Calculated properties

monoclinic CdPbS₂ (space group Cm); r2SCAN+rVV10; cell parameter a 11.81 Å; lattice parameter b 3.927 Å; unit-cell parameter c 4.087 Å; mass per unit volume 6.724 g/cm3; mean distance to the closest neighbouring atom 2.680 Å; β (conventional cell) 90.03 deg